formula	symmetry	system	method	remark	specific surface energy [J m-2]
N₄Sc₃Zr₂(10-11) surface	R-3m	8.3 Å film	DFT-PBEsol	-	2.8
AlY₂(001) surface	Pnma	18.7 Å film	optB88-vdW	doubtful: it includes the strain energy of another functional's geometry	1.4